{"formula": "bare NiSi (010) substrate (Pnma axes, b < a, c)", "case": "Ni atom (bonded to 4 C, and to Si and 2 Ni of the surface) of intact adsorbed Ni(CO)4, coverage = 0.89/nm2", "xc": "RPBE ΔSCF on r2SCAN+rVV10 geometries", "remark": "its lab check passed, but had no case like this; the thin slab distorts; the surface is metastable, as it has a lower form; partly dissociated, with a bond stretched by over 18%; its calibration, in a metal, may not carry over; at best metastable, as a reacted form is lower; less sure for a transition metal in a compound", "Ni 2p3/2 core-level binding energy relative to E_F (calibrated against one experimental peak) [eV]": 854.04}